* Ga–O bond scission in Ga(OH)2(H2O)–OZn(OH)(H2O)2 (cluster model of In-, Ga-, Zn- or Sn-based oxides like IGZO or ITO) by HCl in water, 3 further explicit waters, etchant at 1 mol/L, its parts already together, a path on which the metal first binds the new group: LC-ωPBE-D3(BJ)/SMD//B3LYP-D4 (remark: this method missed its lab check; the metal has fewer neighbors than in many solids, so may react far more easily than its film; the metal may hold too few waters; ωB97M-V's barriers on metals are below measured ones; forms with a further bridge, which can be much lower, were left out) Gibbs free energy barrier at 25 °C (largest rise from the reactants or any preceding minimum) 47.6 kJ/mol, log₁₀(k_TST/s⁻¹) per bond (25 °C, [preassociated etchant] = 1 M) 4.5
* hydroxylated monoclinic HfO2(001), with 7.6 bridging OH per nm², after adding 7.6 HF per nm², one impact of a neutral 25 eV Ar atom, incident along the normal, aimed at a point 0.1 Å from the highest Hf atom, on a line that passes 0.70 Å from F at the top and 1.99 Å from H at the top, slab at 0 K, depths below the host's highest atom, negative above it: r²SCAN molecular dynamics (remark: one trajectory, not a mean) distance from the projectile to the nearest atom at 1.2 fs 3.23 Å, distance from the projectile to the nearest atom at 7.1 fs 2.60 Å, distance from the projectile to the nearest atom at 13 fs 2.01 Å, distance from the projectile to the nearest atom at 20.4 fs 1.61 Å, distance from the projectile to the nearest atom at 29.8 fs 2.04 Å, distance from the projectile to the nearest atom at 49.4 fs 2.17 Å
* α-GaN, Ca_Ga-V_N complex, charge +1, spin 1/2, about Cs symmetry, nucleus: Ga with 4 N at 1.93 to 2.03 Å, 6.27 Å from the atom with the most spin: PBEsol on HSE06 geometries (remark: rough, as it's sensitive to the k-mesh; the isotropic part lacks core polarization) ⁶⁹Ga isotropic hyperfine coupling 18.8 MHz, ⁶⁹Ga anisotropic hyperfine parameter b (A∥ = a + 2b) 1.04 MHz
* AlN:Ti,C (layered hexagonal, planarity enforced, Ti = 8.33% of cations, C = 8.33% of anions), stress-free, one quasi-random Al44Ti4C4N44 cell: HSE06 on r²SCAN+rVV10 geometries (remark: this method missed its lab check) computed energy gap (counting any defect levels) 2.7 eV
* acetylacetone (enol) adsorbed on α-cristobalite SiO2(101) with 4.9 OCH3 per nm², coverage 0.61 per nm², intact: RPBE-D3//r²SCAN+rVV10 (remark: not checked against measurements; distant slab atoms move, so it may depend on the cell's size) adsorption energy, defined as E(adsorbate/surface) − E(surface) − E(free adsorbate) -0.47 eV
* alpha-Al2O3 (R-3c), Ga on Al's site next to Zr on Al's site, charge 0, spin 1/2, about C1 symmetry, nucleus: O with 2 Al at 1.82 to 1.86 Å, 1 Ga at 2.07 Å and 1 Zr at 2.19 Å, 2.19 Å from the atom with the most spin: r²SCAN on HSE06 geometries (remark: this charge is never the stable one) electric quadrupole interaction constant eQV_zz/h of O-17 2.78 MHz, integrated spin magnetization in the atom's Voronoi volume 0.042 electrons
* wurtzite AlN containing 33.3 at.% yttrium relative to total cations, (0001) film at +2% biaxial strain, one quasi-random Al32Y16N48 cell, uniform polarization reversal through the layered hexagonal structure: HSE06 on r²SCAN+rVV10 geometries computed energy gap (at the transition state) 2.5 eV
* Ru (P63/mmc), randomly distributed substitutional Pd on Ru sites, 12.0 per 100 lattice sites: r²SCAN on PBEsol geometries DOS at EF 0.81 states/(eV atom)
* amorphous In-Ga-Zn-O (In:Ga:Zn = 10:1:1), O atom (bonded to 3 In; 3.01 Å from the defect) at interstitial H (charge -1; as a hydroxyl; nearest metals In at 2.7 Å, In at 2.8 Å, In at 2.8 Å, In at 3.0 Å and In at 3.0 Å): r²SCAN (remark: such values missed their lab check; a learned potential made the glass; metals trap two of the electrons, and in HSE06 such forms are almost never as stable as charge +1; includes a lasting rearrangement of the glass) ¹⁷O quadrupole coupling C_Q (eQV_zz/h) 4.82 MHz, quadrupolar asymmetry parameter ηQ 0.08
* a shorted capacitor of polar (Pca21) Hf0.5Zr0.5O2 (001) between W(110) electrodes, 8 cation planes thick, ordered alloy, bcc W strained to fit the film, abrupt single-domain model, polarization counted from cubic fluorite, with Pt in place of the metal of the electrode's first plane at its top interface, polarized away from the top interface, at the interface that the polarization points away from: r²SCAN+rVV10 (remark: not checked against measurements; an electrode reconstructed) number of contacts per unit area between film O and electrode Pt atoms 7.6 per nm², closest O(film)···Pt(electrode) contact 2.05 Å, average O(film)–Pt(electrode) bond length 2.10 Å, number of contacts per unit area between film Hf and electrode Pt atoms 7.6 per nm², closest Hf(film)···Pt(electrode) contact 3.25 Å, average Hf(film)–Pt(electrode) bond length 3.54 Å
* diffusive transport of aluminum along the Σ3[1-10](112) symmetric tilt GB in copper (fcc): r²SCAN (remark: this method missed its lab check) Q = E_f + Em along [1-10] (E_f = 0 if no defect must form) 1.30 eV, Q = E_f + Em along [11-1] (E_f = 0 if no defect must form) 1.55 eV, activation energy in the easiest direction minus the bulk value -0.58 eV, activation energy in the easiest direction minus the bulk value, plus the segregation energy -0.67 eV
* adsorbate-free Si0.25Ge0.75(001)-2×1, band of the Si-H stretch of SiH2 bonded to C and Si (2 modes per cell) at the reacting site after the step SiH3CH3(g) → SiH2CH3* + H* (at the two atoms of one dimer (bare Si and bare Si)), 2.5 nm² cell: GGA-PBEsol (remark: not checked against measurements; the product may have lower forms; rough, from few k-points) total in-plane IR intensity per cell (both components added) 210 km/mol
* SiO2 on Si(001) (model 3), Si dangling bond (backed by three Si, a centre of the Pb family) with added O near the interface, 0.9 Å into the Si from interface 1: HSE06 (remark: one site in one model; shallow levels aren't counted; a lower structure may be missing; the passivant also bonds to other atoms; includes a wider rearrangement of the stack; its rebonding leaves an atom further out short of a bond) stable charge state at the Si VBM 1 e, stable charge state with the Fermi level at the conduction band minimum of Si 0.00 e
* a-InGaZnO4 (cooling rate 3 K/ps), O atom (bonded to 1 Ga and 2 Zn; to 2 Ga and 2 Zn without the defect; 3.71 Å from the defect) at an O vacancy holding two H (charge +2; as one H on metal and a hydroxyl; the missing O was bonded to 2 In and 2 Zn; nearest metals In at 2.1 Å, In at 2.1 Å, Zn at 2.2 Å, Zn at 2.5 Å and Ga at 3.4 Å): HSE06 on r²SCAN geometries (remark: such values missed their lab check; a learned potential made the glass) ¹⁷O quadrupole coupling C_Q (eQV_zz/h) 4.81 MHz
* reaction Ru(chd)(CO)3* → Ru(CO)3* + chd* on Al-terminated RuAl(100) precovered with 6.2 CH3 per nm², 1.61 nm² cell, chd: 1,3-cyclohexadiene: harmonic transition-state theory on RPBE//rev-vdW-DF2 (remark: DFT didn't follow the whole path; may be too fast, as any rise to the separated fragments isn't counted; the reactant is unbound in this method, so this means little) lg(k_fwd/s⁻¹) at 200 °C -11.1, lg(k_fwd/s⁻¹) at 300 °C -7.0, lg(k_fwd/s⁻¹) at 400 °C -4.0
* beta-Ga2O3, Al_Ga-Zn_Ga complex, charge +1, spin 1, on the Ga site with 4 O at a mean 1.84 Å and the Ga site with 6 O at a mean 2.00 Å, about C1 symmetry, nucleus: O with 2 Ga at 1.91 to 2.02 Å and 1 Zn at 2.00 Å, 3.13 Å from the atom with the most spin: DD-PBE0 on HSE06 geometries isotropic hyperfine interaction with the oxygen-17 nucleus -36.7 MHz, ¹⁷O dipolar hyperfine coupling T (A∥ = a_iso + 2T) -55.4 MHz, electric quadrupole interaction constant eQV_zz/h of O-17 -9.55 MHz, integrated spin magnetization in the atom's Voronoi volume 0.707 electrons
* CaMgSi2O6 glass, one He atom, at one cell's bottleneck, in a ring of 3 Ca, 1 Mg, 2 Si and 6 O atoms, centred 1.56 Å from the nearest atom of the undisturbed glass, closest contact He to O 2.15 Å: rev-vdW-DF2 on r²SCAN+rVV10 geometries (remark: not checked against measurements; a learned potential made the glass; bonds of the glass change) activation energy of permeability (peak of the lowest-barrier path across the glass, gas-phase reference) 1.00 eV, migration energy Em (deepest site to the peak of the lowest-barrier path across the glass) 1.04 eV
* oxygen vacancy near the a-Al2O3/β-Ga2O3(-201) interface, 0.7 Å into the amorphous Al2O3 from interface 2: HISS (remark: one site in one model; a lower structure may be missing; the same calculation in HSE06 missed its lab check) (+2/0) CTL referenced to the VBM of β-Ga2O3 4.57 eV
* the aqueous cleavage of the Si-O bond of Si(OH)3-OGa(OH)2(H2O) (a cluster model of a silicate of Ga) by H3PO4, 3 further explicit waters, etchant at 1 mol/L, associative path: r²SCAN-D4/SMD//B3LYP-D4 (remark: this method missed its lab check; the change with temperature is unreliable; the metal has fewer neighbors than in many solids, so may react far more easily than its film; the metal may hold too few waters; forms with a further bridge, which can be much lower, were left out) log10 of the pseudo-first-order Eyring rate constant per bond in s⁻¹ at 80 °C and 1 mol/L etchant 4.1
* CF3C(O)O* → CF2C(O)O* + F* on Rh(100): rev-vdW-DF2 (remark: this method missed its lab check) activation energy from the adsorbed reactant 1.17 eV
* 4H-SiC (P63mc), As_Si-F_C complex, 4H polytype, charge 0, on the Si site with 4 C at 1.89 to 1.90 Å and the C site with 4 Si at 1.89 Å, atom: As with 3 C at 1.97 to 2.00 Å and 1 F at 2.56 Å, part of the defect: r²SCAN ΔSCF (remark: such values missed their lab check) ΔEB(As 3d) relative to As_Si (q = +1) -2.00 eV, initial-state contribution to the As 3d core-level shift relative to substitutional As on the Si site in charge state +1 -2.02 eV, final-state screening term in ΔEB(As 3d) relative to As_Si(q = +1) 0.02 eV
* NaCl-type MgO with 4 Al on Mg sites and 2 vacant Mg sites in 16 formula units, lowest arrangement found, stress-free, space group C2/m: HSE06 on r²SCAN+rVV10 geometries (remark: not checked against measurements) computed energy gap 6.8 eV
* diamond cubic Si (Fd-3m), Si_i center, net spin 1 μB at charge +1 and 0 μB at charge 0, in a metastable form at charge +1: HISS + one-dimensional multiphonon theory with HSE06 coupling (remark: one charge is never the lowest (negative U); one vibration describes it poorly; from an extrapolated curve; such values missed their lab check badly, and real capture can be far faster) direct nonradiative multiphonon hole capture cross section at T = 300 K, initial charge state 0 3.7e-15 cm²
* reaction Ni(CH2CHCH2)(Cp)* → Ni(CH2CHCH2)* + (Cp)* on Ni/Si-terminated NiSi(111) precovered with 2.6 N(CH3)2 per nm², 1.16 nm² cell: harmonic transition-state theory on RPBE//rev-vdW-DF2 (remark: the layer rearranges into a higher form than its reference, and a lower one may exist; the barrier may be too high, as the path starts above the reactants' lowest state; may be too fast, as any rise to the separated fragments isn't counted; the reactant is unbound in this method, so this means little) lg(k_fwd/s⁻¹) at 200 °C 5.1, lg(k_fwd/s⁻¹) at 300 °C 6.4, lg(k_fwd/s⁻¹) at 400 °C 7.4